{"formula": "MnFe53", "sg": "R32", "xc": "r2SCAN", "ρ [g/cc]": 7.56, "E_hull (compound itself excluded from the hull) [meV per atom]": 149, "cohesive energy per atom [eV atom⁻¹]": 4.49, "N(EF) [per eV per atom]": 0.66}
{"formula": "In5SnSb3Te", "sg": "P1, no. 1", "xc": "r2SCAN+rVV10", "elongation of the equilibrium morphology": 1.063, "flatness of the equilibrium crystal habit": 1.02, "⟨γ⟩_Wulff [J/m²]": 0.56, "E_form (5 nm NP) [eV atom⁻¹]": -0.041, "sphericity of the equilibrium crystal shape": 0.94}
{"formula": "monoclinic LaTaO4", "sg": "P21/c", "xc": "r2SCAN+rVV10", "magnetic moment [μ_B/atom]": 0.00}
{"formula": "AgNO3", "sg": "R-3c, no. 167", "expt.": "AgNO3 (Pbca): formation enthalpy = -124.39 kJ/mol (298.15 K)", "xc": "HSE06", "formation energy from the elements [eV atom⁻¹]": -0.26}
{"formula": "(001) ThRu2Si2 surface", "sg": "I4/mmm, no. 139", "xc": "the study of adsorption in the RPA (on RPBE's orbitals and structures)", "energy of on-top CO relative to the most favourable alternative site in the random-phase approximation [eV]": 0.13}
{"formula": "KNaSmNbO5", "sg": "P4/nmm, no. 129", "xc": "r2SCAN", "modulus of rigidity (G) [GPa]": 42, "E-modulus [GPa]": 108}
{"formula": "Pb20O19", "sg": "P-4, no. 81", "case": "no spin", "xc": "r2SCAN", "ρ [g/cc]": 8.83, "cohesive energy per atom [eV atom⁻¹]": 4.01}
{"formula": "GaAlN2", "sg": "Pna21", "case": "(120) surface", "xc": "r2SCAN+rVV10", "surface energy γ [J/m²]": 2.34}
{"formula": "RbDyCdSe3", "sg": "Cmcm, no. 63", "xc": "r2SCAN+rVV10", "formation energy from the elements [eV atom⁻¹]": -1.58}
{"formula": "W4Re", "sg": "Fmmm, no. 69", "xc": "r2SCAN", "magnetic moment [μ_B/atom]": 0.00}
{"formula": "AlAsO3", "sg": "Pnma, no. 62", "xc": "HSE06+D3", "magnetic moment [μ_B/atom]": 0.00}
{"formula": "AlGeTe3", "sg": "P-31m, no. 162", "case": "carriers: electrons", "xc": "HSE06", "HSE06 minimum same-k energy spacing from the lowest conduction band to the next near the conduction band minimum (up to 5 eV) [eV]": 0.03}
{"formula": "Gd2HgO4", "sg": "C2/m, no. 12", "xc": "HSE06", "calculated lowest direct bandgap [eV]": 3.78, "calculated E_gap with SO coupling [eV]": 3.71}
{"formula": "CeRuAsN", "sg": "P4/nmm", "xc": "r2SCAN", "calculated band-gap energy [eV]": 0.00}
{"formula": "beta-TeO3", "expt.": "formation enthalpy = -348 kJ/mol, or -0.902 eV/atom (298 K)", "xc": "r2SCAN", "formation energy from the elements [eV atom⁻¹]": -0.96}
{"formula": "Pt5Cu3", "sg": "R-3m", "case": "interstitial S", "xc": "r2SCAN", "remark": "sensitive to the k-mesh", "single-atom sulfur binding energy in the host [eV]": -2.27}